First-principles data

bixbyite indium oxide (Ia-3, No. 206), O(i), total spin moment of 1 μB in the -1 charge state and 0 μB in the -2 charge state by HSE06 + one-dimensional multiphonon theory (remark: one charge is never the lowest (negative U); such values missed their lab check badly, and real capture can be far faster) => direct multiphonon capture cross-section at 300 K (electron capture at charge -1) 2.1e-19 cm², direct multiphonon capture cross-section at 150 K (electron capture at charge -1) 6.8e-21 cm², direct multiphonon capture cross-section at 450 K (electron capture at charge -1) 9.3e-19 cm², direct multiphonon capture coefficient at 300 K (electron capture at charge -1) 5.3e-12 cm³/s, activation energy of the capture cross-section near 300 K (electron capture at charge -1) 0.11 eV
SrTiO3 perovskite, C2/m film, (111) orientation, epitaxially clamped to LaNiO3 by r²SCAN+rVV10 (remark: not checked against measurements) => mean bond length of Sr 2.699 Å, shortest bond of Sr 2.575 Å, effective coordination number of Sr 11.3, largest displacement of Sr from its ideal site 0.01 Å, mean bond length of Ti 1.934 Å, shortest bond of Ti 1.929 Å
dissociation of adsorbed HCHO into adsorbed HCO and H on Ru(10-11) by rev-vdW-DF2 (remark: not checked against measurements) => reaction energy (each species adsorbed separately) -0.51 eV
Nb (niobium) (Im-3m, No. 229), unsupported (110) film with a thickness of 1.88 nm, made, number of atomic layers: 8, T: 300 K, transport axis: [001] by RPBE on rescaled r²SCAN geometries (remark: not checked against measurements) => ballistic conductance per width (Fermi level shifted by -0.2 eV) 44.7 G₀/nm, ballistic conductance per width (Fermi level shifted by -0.1 eV) 40.9 G₀/nm, ballistic conductance per width (Fermi level shifted by +0.1 eV) 38.5 G₀/nm, ballistic conductance per width (Fermi level shifted by +0.2 eV) 35.8 G₀/nm
Bi adatom defect in free-standing monolayer MoSe2 (2H phase) by HSE06 (remark: the defect holds the carrier little better than the perfect sheet does; the carrier is lower when delocalised; such values missed their lab check) => transition level above valence band (0/-1) 2.29 eV, transition level below conduction band (0/-1) -0.31 eV, transition level relative to the vacuum level (0/-1) -3.43 eV
[La(C3H2O4)(H2O)8]⁺ cation in water, capped square antiprismatic, singlet, ligand bound by 1 carboxyl O; ligand, in any protonation state: malonate by ωB97M-V/SMD//B3LYP-D4 with no outer waters => intrinsic atomic orbital charge on La 1.70 e, intrinsic atomic orbital charge on the malonate ligand -1.52 e, mean intrinsic atomic orbital charge per water ligand 0.10 e, intrinsic atomic orbital charge on the most positive H 0.425 e
amorphous Ga-Zn-O with Ga:Zn = 5:1, Ga atom (neighbours O at 1.82, 1.84 and 1.86 Å; nearest metal Ga at 2.77 Å; 1.89 Å from the defect) at an O vacancy (charge +1; the missing O was bonded to 2 Ga and 1 Zn; nearest metals Ga at 1.9 Å, Ga at 1.9 Å, Zn at 2.6 Å, Ga at 3.1 Å and Ga at 3.3 Å) by r2SCAN (remark: a learned potential made the glass; this form is never the stable one in HSE06) => net s spin on the atom (in its PAW sphere) 0.041 electrons, net p spin on the atom (in its PAW sphere) 0.077 electrons, net d spin on the atom (in its PAW sphere) 0.019 electrons
gas-phase reaction AlMe2(SiH3) → AlMe(SiH3) + Me by a collision-limit estimate on r²SCAN-D4//PBE0-D3(BJ) (remark: not checked against measurements) => log10 of an upper bound on the high-pressure rate constant in s⁻¹ (200 °C) -16.5, log10 of an upper bound on the high-pressure rate constant in s⁻¹ (300 °C) -10.5, log10 of an upper bound on the high-pressure rate constant in s⁻¹ (400 °C) -6.3
amorphous Ga-Zn-O with Ga:Zn = 1:1, O atom (neighbours Ga at 1.94 Å (which has 5 O), Ga at 1.97 Å (4 O), Ga at 2.13 Å (5 O), Zn at 2.28 Å (4 O); 1.9 Å from the defect) at an O vacancy (charge +1; the missing O was bonded to 1 Ga and 3 Zn; nearest metals Zn at 1.9 Å, Zn at 2.0 Å, Zn at 2.1 Å, Ga at 2.1 Å and Ga at 3.2 Å) by HSE06 on r²SCAN geometries (remark: not checked against measurements; a learned potential made the glass; this form is never the stable one in HSE06) => isotropic ¹⁷O hyperfine coupling -92.0 MHz, principal ¹⁷O hyperfine value (smallest in size) -81.0 MHz, principal ¹⁷O hyperfine value (middle in size) -82.0 MHz, principal ¹⁷O hyperfine value (largest in size) -112 MHz
Cu + Sb system (two neutral atoms in free space), lowest potential curve found, separated-atom asymptote set to zero by scalar-relativistic r²SCAN (remark: not checked against measurements) => interaction energy (0.3 Å apart) 9119.6 eV, interaction energy (0.35 Å apart) 6121.2 eV, interaction energy (0.4 Å apart) 4291.9 eV, interaction energy (0.45 Å apart) 3069.1 eV, interaction energy (0.5 Å apart) 2183.7 eV, interaction energy (0.6 Å apart) 1171.0 eV
NH3 on unpassivated Ge(111) (2×2) with adatoms and rest atoms, adsorbed without dissociation, 0.60/nm² by r²SCAN+rVV10 (remark: a bond of the surface opens) => deformation energy of the surface 0.74 eV, deformation energy of the adsorbate 0.01 eV, interaction energy of the deformed adsorbate and surface -1.39 eV, nonlocal dispersion term of the adsorption energy -0.10 eV, zero-point energy change on adsorption 0.11 eV, highest harmonic wavenumber of the adsorbate 3541 cm-1
α-cristobalite SiO2(101) surface with 4.9 single silanol groups per nm², Al atom (in C9H23Al2O2; bonded to 2 O and C, and to O of the surface) of the adsorbed product of the step O-SiMe3* + [AlMe2(OiPr)]2 → O-Al2Me3(OiPr)2* + SiMe4 (earlier: SiMe3(NMe2) binds at O-H and loses NMe2 as HNMe2), coverage 0.61 × 10¹⁴ cm⁻² by r²SCAN ΔSCF on r²SCAN+rVV10 geometries (remark: not checked against measurements; the product may have lower forms) => core-level Al 2p3/2 binding-energy shift (relative to Al bonded to 2 O and 2 C in gaseous [AlMe2(OiPr)]2) 0.67 eV, initial-state part of the Al 2p3/2 shift (relative to Al bonded to 2 O and 2 C in gaseous [AlMe2(OiPr)]2) 1.11 eV, final-state (screening) part of the Al 2p3/2 shift (relative to Al bonded to 2 O and 2 C in gaseous [AlMe2(OiPr)]2) -0.44 eV
pair of bare Ru(0001) and, as its reference, amorphous SiO2 with 4.1 OH/nm², initial uptake of bis(cyclopentadienyl)ruthenium after the inhibitor acetylacetone (enol) (100 Pa; a layer with a one-molecule gap in each cell wherever it stays), under 10 Pa of precursor by transition-state theory on r²SCAN+rVV10 (no better than guessing on published processes) (remark: this method missed its lab check on sticking probabilities; first steps on ideal surfaces, not a film's selectivity; one patch of a glass that a learned potential made; the slab has a lower form; this approach missed its lab check on selectivity; uptake on Ru(0001) may be too high) => log10 of the uptake rate on Ru(0001) over that on SiO2 (150 °C) 18.2, log10 of the uptake rate on Ru(0001) over that on SiO2 (250 °C) 14.6, log10 of the uptake rate on Ru(0001) over that on SiO2 (350 °C) 12.1
Si at the Σ9 (114)[1-10] symmetric tilt grain boundary in fcc Rh, one solute atom per 1.23 nm² by r2SCAN (remark: only its sign was checked against measurements; the host has moments that may be an artifact; the fracture surfaces are metastable) => Rice-Wang change in the work of separation per solute atom (negative if embrittling) (solute at its most stable site on either fracture surface) -0.54 eV, change in the work of separation per area (solute at its most stable site on either fracture surface) -0.07 J/m²
otherwise H-saturated Si(001)(2×1), reaction Ge2H6(g) → GeH3* + GeH3* (dissociative adsorption; GeH3 goes to the Si atom and GeH3 to the Ge atom) at the two atoms of one dimer (bare Si and bare Ge), 2.36 nm² supercell by transition-state theory on r²SCAN+rVV10 (remark: this method missed its lab check on barriers; a lower path may exist) => log10 of the rate of crossing the barrier in s⁻¹ (from the gas at 1 Torr, per free site, 400 °C) 0.1, log10 of the rate of crossing the barrier in s⁻¹ (from the gas at 1 Torr, per free site, 600 °C) 0.5, log10 of the rate of crossing the barrier in s⁻¹ (from the gas at 1 Torr, per free site, 800 °C) 0.8, log10 of the rate of crossing the barrier in s⁻¹ (from the gas at 1 Torr, per free site, 1000 °C) 1.1, log10 of the rate constant of crossing the barrier in s⁻¹ (from the adsorbed state, 400 °C) 7.4, log10 of the rate constant of crossing the barrier in s⁻¹ (from the adsorbed state, 600 °C) 8.6
SiBCN glass (H atomic fraction 8%, model stoichiometry Si28B24N54C8H10), reaction Si-C + HBr → Si-Br + H-C of one molecule with one Si-C bond, site-averaged over 2 representative bonds by rev-vdW-DF2 on r²SCAN+rVV10 geometries (remark: the same calculation in r2SCAN+rVV10 missed its lab check on reaction energies; the glass is a bond-switching model; this glass's gap and easiest reactions may be those of defects; many such bonds gave no path) => reaction energy (from the free gas and the empty glass, negative if favourable) -0.87 eV
B + Hf system (two neutral atoms in free space), most stable electronic state found by scalar-relativistic r²SCAN => highest occupied orbital energy (1.6 Å apart) -4.35 eV, highest occupied orbital energy (1.8 Å apart) -4.21 eV
BaTiO3 (P4mm), tetragonal perovskite structure, in tension along [001], other stresses relaxed by RPBE (remark: in r2SCAN the structure is unstable, or nearly so, even before it's strained) => true tensile stress (at 1% tensile strain) 0.17 GPa, true tensile stress (at 1.38% tensile strain) 0.23 GPa, true tensile stress (at 1.75% tensile strain) 0.27 GPa, true tensile stress (at 2.5% tensile strain) 0.36 GPa, true tensile stress (at 5% tensile strain) 0.53 GPa, true tensile stress (at 5.6% tensile strain) 0.56 GPa
orthorhombic (oIII, Pca2_1) Hf0.75Zr0.25O2 with 1.56% of its oxygen sites left vacant without charge compensation, unstressed, disorder represented by a single Hf24Zr8O63 quasirandom cell by r²SCAN+rVV10 (remark: not checked against measurements) => mean static permittivity (at fixed strain) 21.9, mean optical permittivity 5.00, static permittivity along the long axis a (at fixed strain) 19.4, static permittivity along b (at fixed strain) 23.7, static permittivity along the polar axis c (at fixed strain) 22.7
amorphous In-Ga-Zn-O (In:Ga:Zn = 3:1:1), O atom (neighbours Ga at 1.87 Å (which has 5 O), In at 2.13 Å (5 O), In at 2.16 Å (6 O), In at 2.51 Å (6 O)), quenched structure 2, no defects, broadening of 1 eV, energy axis shifted so the ZnO peak matches experiment by r²SCAN with a full core hole (remark: such values missed their lab check; a learned potential made the glass) => onset of the O K-edge absorption (where the cross-section reaches 0.25 Mb) 532.19 eV, centroid of the O K-edge absorption (over 528 to 548 eV) 538.34 eV, peak energy of the O K-edge absorption (1st of 3 peaks) 533.9 eV, peak energy of the O K-edge absorption (2nd of 3 peaks) 538.3 eV, peak energy of the O K-edge absorption (3rd of 3 peaks) 546.2 eV
the aqueous cleavage of the Si-H bond of Si(SiH3)F2-H (a cluster model of silicon) by HF2⁻, 3 further explicit waters, etchant at 1 mol/L, associative path by DLPNO-CCSD(T)/CBS//B3LYP-D4 plus ωB97M-V/SMD solvation (remark: this method missed its lab check; the change with temperature is unreliable) => log10 of the Eyring rate per bond in s⁻¹ (80 °C, 1 mol/L of etchant) 4.9
amorphous In-Zn oxide (In:Zn = 5:1), O atom (neighbours Zn at 1.98 Å (which has 4 O), In at 2.09 Å (6 O), In at 2.14 Å (4 O), In at 2.58 Å (5 O); 3.72 Å from the defect) at an O vacancy holding two H (charge 0; as two H on metals; the missing O was bonded to 4 In and 1 Zn; nearest metals Zn at 1.7 Å, In at 2.4 Å, In at 2.6 Å, In at 2.7 Å and In at 2.7 Å) by LAK on r²SCAN geometries (remark: such values missed their lab check; a learned potential made the glass; the sign means little, as η is near 1) => quadrupole coupling C_Q of ¹⁷O -3.22 MHz, field-gradient asymmetry η 0.94
SiICH2CHCH2 adsorbed on Si-terminated PtSi(011) (axes b < a < c) by rev-vdW-DF2 => net Bader charge on the adsorbate -0.80 e, work function change on adsorption (one adsorbate per 1.58 nm²) -0.27 eV, highest harmonic wavenumber of the adsorbate 2992 cm-1
aqueous HO2⁻ etch step that breaks the Si-O bond of the SiO2 model cluster Si(OSiH3)F2-OSiH3 but not the etchant's O-O bond, 3 additional explicit water molecules, 1 M etchant, associative mechanism by LC-ωPBE-D3(BJ)/SMD//B3LYP-D4 (remark: this method missed its lab check) => Gibbs energy barrier at 25 °C (largest rise from the reactants or any minimum reached first, even off the path) 65.4 kJ/mol, log10 of the Eyring rate per bond in s⁻¹ (25 °C, 1 mol/L of etchant) 1.3